Task: estimate the PBE result for tetragonal Ti₂FeCo (P4/mmm, #123).
Answer: density ρ 6.672 g/cm^3, average nearest-neighbor distance ⟨dNN⟩ 2.572 Å, mean nearest-neighbour (NN) distance of iron for a coordination number of 8 2.572 Å and mean nearest-neighbour (NN) distance of cobalt for a coordination number of 8 2.572 Å

Task: estimate the PBE result for cubic Al₃GaAs₄ (P-43m, #215).
Answer: density ρ 3.947 g/cm^3, average nearest-neighbor distance ⟨dNN⟩ 2.485 Å, a-axis lattice constant 5.743 Å, mean nearest-neighbour (NN) distance of gallium for a coordination number of 4 2.500 Å and mean nearest-neighbour (NN) distance of aluminum for a coordination number of 4 2.483 Å

Q: What does PBEsol give for tetragonal Ag₂CuNiIn₈ (P422, #89)?
A: The density ρ is 8.641 g/cm^3, the average nearest-neighbor distance ⟨dNN⟩ is 2.779 Å, the a-axis lattice constant is 6.665 Å, the unit cell dimension c is 5.436 Å, the mean nearest-neighbour (NN) distance of copper for a coordination number of 10 is 2.858 Å and the mean nearest-neighbour (NN) distance of nickel for a coordination number of 10 is 2.791 Å.

Task: estimate the PBEsol result for rhombohedral Tl₃VSe₃S (R3m, #160).
Answer: density ρ 7.064 g/cm^3, average nearest-neighbor distance ⟨dNN⟩ 2.512 Å, a-axis lattice constant 10.85 Å, unit cell dimension c 6.455 Å, mean nearest-neighbour (NN) separation for selenium 2.280 Å and mean nearest-neighbour (NN) separation for sulfur 2.132 Å

Task: estimate the PBE result for monoclinic TaSnSi₈C₁₀ (Pm, #6).
Answer: density ρ 4.684 g/cm^3, average nearest-neighbor distance ⟨dNN⟩ 1.919 Å, a-axis lattice constant 5.443 Å, lattice parameter b 3.160 Å, unit cell dimension c 13.41 Å and lattice angle β of the conventional cell 98.09 deg

Task: estimate the PBEsol result for Ta3Si5Ge (C2).
Answer: density ρ 9.575 g/cm^3, average nearest-neighbor distance ⟨dNN⟩ 2.565 Å, a-axis lattice constant 4.791 Å, lattice parameter b 8.312 Å, unit cell dimension c 6.584 Å and lattice angle β of the conventional cell 90.09 deg

Q: What does PBEsol give for Sn4P4I3Br (Cm)?
A: The density ρ is 5.021 g/cm^3, the average nearest-neighbor distance ⟨dNN⟩ is 2.678 Å, the a-axis lattice constant is 12.95 Å, the lattice parameter b is 7.738 Å, the unit cell dimension c is 8.923 Å and the lattice angle β of the conventional cell is 128.4 deg.

Q: What does PBE give for monoclinic Pb₂SnGeCl₈ (P2/m, #10)?
A: The density ρ is 4.440 g/cm^3, the average nearest-neighbor distance ⟨dNN⟩ is 2.935 Å, the a-axis lattice constant is 8.459 Å, the lattice parameter b is 4.921 Å, the unit cell dimension c is 8.492 Å and the lattice angle β of the conventional cell is 109.8 deg.

Task: estimate the PBE result for Y2NiPtSb2 (P-4m2).
Answer: density ρ 8.165 g/cm^3, average nearest-neighbor distance ⟨dNN⟩ 2.794 Å, mean nearest-neighbour (NN) distance of nickel for a coordination number of 8 2.784 Å and mean nearest-neighbour (NN) distance of platinum for a coordination number of 8 2.846 Å

Q: What does PBEsol give for FeCo8Se8 (Fm-3m)?
A: The density ρ is 7.413 g/cm^3, the average nearest-neighbor distance ⟨dNN⟩ is 2.258 Å, the a-axis lattice constant is 10.13 Å and the mean nearest-neighbour (NN) distance of selenium for a coordination number of 4 is 2.273 Å.

Task: estimate the PBEsol result for LaRu3SiGe (P63/mmc).
Answer: density ρ 8.956 g/cm^3, average nearest-neighbor distance ⟨dNN⟩ 2.587 Å, a-axis lattice constant 5.606 Å, unit cell dimension c 7.396 Å, mean nearest-neighbour (NN) distance of germanium for a coordination number of 6 2.457 Å and mean nearest-neighbour (NN) distance of silicon for a coordination number of 6 2.457 Å

Q: What does LDA give for cubic Ta₃Mo₅ (Im-3m, #229)?
A: The density ρ is 13.50 g/cm^3, the average nearest-neighbor distance ⟨dNN⟩ is 2.733 Å, the a-axis lattice constant is 6.313 Å, the mean nearest-neighbour (NN) distance of molybdenum for a coordination number of 8 is 2.733 Å and the mean nearest-neighbour (NN) distance of tantalum for a coordination number of 8 is 2.733 Å.

Task: estimate the PBEsol result for cubic CsRbMnHgF₆ (F-43m, #216).
Answer: density ρ 4.940 g/cm^3, average nearest-neighbor distance ⟨dNN⟩ 2.218 Å, a-axis lattice constant 9.246 Å, mean nearest-neighbour (NN) distance of rubidium for a coordination number of 12 3.305 Å and mean nearest-neighbour (NN) distance of cesium for a coordination number of 12 3.305 Å

Q: What does PBEsol give for monoclinic YSc₄Al₂InN₈ (Pm, #6)?
A: The density ρ is 5.141 g/cm^3, the average nearest-neighbor distance ⟨dNN⟩ is 2.159 Å, the a-axis lattice constant is 5.480 Å, the lattice parameter b is 3.148 Å, the unit cell dimension c is 10.43 Å and the lattice angle β of the conventional cell is 99.31 deg.

Task: estimate the r2SCAN result for triclinic CaCd₃C₄O₁₂ (P-1, #2).
Answer: density ρ 4.247 g/cm^3, average nearest-neighbor distance ⟨dNN⟩ 1.494 Å, a-axis lattice constant 4.488 Å, lattice parameter b 6.512 Å, unit cell dimension c 8.260 Å and mean nearest-neighbour (NN) distance of calcium for a coordination number of 6 2.358 Å

Task: estimate the r2SCAN result for CoIr2Si6 (Immm).
Answer: density ρ 7.925 g/cm^3, average nearest-neighbor distance ⟨dNN⟩ 2.336 Å, a-axis lattice constant 3.856 Å, lattice parameter b 5.755 Å, unit cell dimension c 11.55 Å and mean nearest-neighbour (NN) distance of iridium for a coordination number of 8 2.457 Å